DFT results

crystal	symmetry	theory	remark	E$_{form}$ [eV/atom]
hexagonal BaSn	P6$_{3}$/mmc, #194	SCAN	doubtful: it includes the strain energy of another functional's geometry	-0.6
monoclinic Ag$_{2}$AuSb$_{4}$	C2/m, #12	MS-PBEl	-	0.0
SnTiO3	I4/m	TPSS	doubtful: it includes the strain energy of another functional's geometry	-2.4
monoclinic ordered Ta$_{0.5}$Nb$_{1.5}$CoSi$_{2}$	Cm, #8	GAM	doubtful: it includes the strain energy of another functional's geometry	-1.1
rhombohedral Sc$_{4}$Ag$_{2}$ZnAl	R-3m, #166	RPA@r²SCAN	-	-0.3
orthorhombic Bi$_{3}$InS$_{6}$	Cmc2$_{1}$, #36	DFT-r2SCAN	-	-0.5
trigonal InSbSe$_{2}$Te	P3m1, #156	vdW-DF3-opt2	-	-0.3
SnRe2S5Te	P3m1	MS2	doubtful: it includes the strain energy of another functional's geometry	-0.1
triclinic InTeF	P-1, #2	PET-MAD-S 1.6+D3(BJ) (machine-learned potential)	-	-1.4
monoclinic CaFeRhP$_{2}$	C2, #5	r²SCAN-L	doubtful: it includes the strain energy of another functional's geometry	-0.9
AuGaSTe	P3m1	r²SCAN+rVV10	doubtful: it includes the strain energy of another functional's geometry	-0.1
tetragonal Ca$_{4}$V$_{3}$O$_{10}$	I4/mmm, #139	DFT-PBEsol	doubtful	-2.9
Ta2Ni12Si7	P-3	mBEEF	doubtful: it includes the strain energy of another functional's geometry	-0.5
CsKTeSe	P3m1	PET-OMat-S (machine-learned potential)	-	-0.9
orthorhombic LaAuCu$_{2}$	Amm2, #38	BLYP	-	-0.4
rhombohedral HgInAsSe	R3m, #160	DFT (LDA)	doubtful: it includes the strain energy of another functional's geometry	-0.2
orthorhombic PuSi$_{2}$	Cmmm, #65	DFT-PBEsol	-	-0.7
hexagonal Mg$_{3}$RuPd$_{2}$Sn$_{3}$	P-62m, #189	DFT-r2SCAN	-	-0.4
rhombohedral KCuC$_{2}$N$_{2}$	R-3m, #166	DFT-r2SCAN	-	-0.1
cubic Pd$_{3}$Se$_{4}$	Fd-3m, #227	DFT (LDA)	doubtful: it includes the strain energy of another functional's geometry	-0.3
monoclinic ordered Hf$_{0.25}$Ti$_{0.25}$Zr$_{0.5}$S$_{2}$	C2, #5	DFT-r2SCAN	doubtful: it includes the strain energy of another functional's geometry	-1.7
orthorhombic CuAlGaTe$_{4}$	P222, #16	DFT-PBEsol	-	-0.2
rhombohedral CsIF$_{6}$	R-3m, #166	AM05	-	-2.0
trigonal InB$_{5}$P$_{3}$Sb$_{3}$	P3m1, #156	DFT-HSE06	doubtful: it includes the strain energy of another functional's geometry	0.1